DFT results

4H-SiC in P63mc, Al on Si's site next to Si on C's site, 4H polytype, charge 0, spin 1/2, on the quasi-cubic site of C and the quasi-cubic site of Si, about C3v symmetry, nucleus: Si with 3 Si at 2.16 to 2.17 Å and 1 Al at 2.36 Å, part of the defect and with the most spin by PBEsol on HSE06 geometries (remark: the isotropic part lacks core polarization) -> isotropic ²⁹Si hyperfine coupling a -120 MHz, axial ²⁹Si hyperfine coupling b (A∥ = a + 2b) -52.9 MHz